DFT results

Ge5 Si1 [#156], +2.25% biaxial strain in the (11-20) plane; DFT (PBE); lattice strain perpendicular to the (11-20) planes -0.836 %
Cd3 Mg4 S4 Se3 [#160], +2.4% biaxial strain in the (11-20) plane; DFT (PBEsol); lattice strain perpendicular to the (11-20) planes -2.209 %